Simulation summary

Within B2GP-PLYP-D3(BJ)//ωB97X-D3(BJ), the gas-phase ion-pair formation e⁻ + Ni(CO)2(PMe3) → Ni(CO)2⁻ + PMe3⁺ + e⁻ (remark: not checked against measurements; the double hybrid and the other functionals disagree; spin-contaminated) is found to have a thermochemical threshold energy at 0 K of 10.91 eV.

Within PBE0-D3(BJ)//ωB97X-D3(BJ), the gas-phase dissociative ionization e⁻ + VF3 → VF2 + F⁺ + 2 e⁻ (remark: not checked against measurements) is found to have a thermochemical threshold energy at 0 K of 22.48 eV.

the gas-phase dissociative electron attachment e⁻ + WCl5(C2H4) → WCl5⁻ + C2H4 was studied in PBE0-D3(BJ)//ωB97X-D3(BJ) (remark: not checked against measurements), where its thermochemical threshold energy at 0 K equals -2.94 eV.

Within r2SCAN-D4//ωB97X-D3(BJ), the gas-phase dissociative electron attachment e⁻ + Ge(dmamp) → Ge + dmamp⁻ (dmamp: 1-dimethylamino-2-methyl-2-propoxo) (remark: not checked against measurements; an atom's spin-orbit lowering may be too small) is found to have a thermochemical threshold energy at 0 K of 2.39 eV.